Computed values

[PET-OMAD-S (machine-learned potential)] ordered Sn₀.₅Ge₀.₁₂₅Si₀.₃₇₅ (P3m1, No. 156), P = 2 GPa: mean atomic volume = 26 Å³/atom
[PBEsol] In₅NPSb₃ (Cm, No. 8): mean atomic volume = 28 Å³/atom
[PBEsol] TiNbCo₅Pt (Pmm2, No. 25): mean atomic volume = 12 Å³/atom
[rVV10] C₄Te₆ (P2₁/c, No. 14), P = 4 GPa: mean atomic volume = 24 Å³/atom
[HISS] GdCoPb₅ (P4/mmm, No. 123): mean atomic volume = 27 Å³/atom
[MACE-MPA-0 (machine-learned potential)] ordered BaAl₀.₅Ga₀.₅SnH (P3m1, No. 156): mean atomic volume = 24 Å³/atom
[PBEsol] LaRhAl₄Si₂ (P4/mmm, No. 123): mean atomic volume = 18 Å³/atom
[MACE-MPA-0 (machine-learned potential)] Al₇AsSb₆ (I-4m2, No. 119): mean atomic volume = 29 Å³/atom
[PBEsol] USnO₄ (I4₁/amd, No. 141): mean atomic volume = 15 Å³/atom
[PBEsol] Ru₂Pt₇ (P-31m, No. 162): mean atomic volume = 15 Å³/atom
[r²SCAN] Y₃ScAl₄ (Im-3m, No. 229): mean atomic volume = 22 Å³/atom
[r²SCAN] Ti₃Co₃RuAl (C222₁, No. 20): mean atomic volume = 13 Å³/atom